Calculated properties

With r²SCAN+rVV10, we obtain for Ge-doped o-ZrO2 (Pca2₁) at 12.5% cation substitution with clustered dopants (fully relaxed Zr28Ge4O64 supercell) a mean net Bader charge of Ge of 2.53 e, a mean net Bader charge of Zr of 2.69 e and a mean net Bader charge of O of -1.33 e.
With r²SCAN+rVV10, we obtain for germanium-doped ZrO2, antipolar orthorhombic phase (Pbca), dopant concentration 6.25% of cation sites (coherent with the (001) plane of the polar phase at -2% biaxial strain, in its own most stable orientation, one SQS supercell (Zr30Ge2O64)) a mean net Bader charge of Ge of 2.51 e, a mean net Bader charge of Zr of 2.69 e and a mean net Bader charge of O of -1.34 e.
Calculations on t-phase Hf0.5Zr0.5O2 (space group P42/nmc) with 6.25 cation% Ge (coherent with the (111) plane of the polar phase at 0% biaxial strain, in its own most stable orientation, one SQS supercell (Hf15Zr15Ge2O64)) with r²SCAN+rVV10 yield a mean net Bader charge of Ge of 2.49 e, a mean net Bader charge of Hf of 2.73 e, a mean net Bader charge of Zr of 2.70 e and a mean net Bader charge of O of -1.35 e.